First-principles data

| Formula | System | Theory | Remark | Bader atomic charge Q of the attacked niobium centre [e] | Atoms-in-molecules (AIM) net charge of the leaving oxygen [e] |
|---|---|---|---|---|---|
| amorphous Nb2O5 | reaction Nb-O + HF → Nb-F + H-O of one molecule with one Nb-O bond, at one 1.9 Å bond picked as typical, with the attacked Nb bonded to 6 O, and the leaving O to 3 Nb at angles of 106° and 131° to the bond, before the molecule comes | r2SCAN+rVV10 | a learned potential made the glass | 2.82 | -1.20 |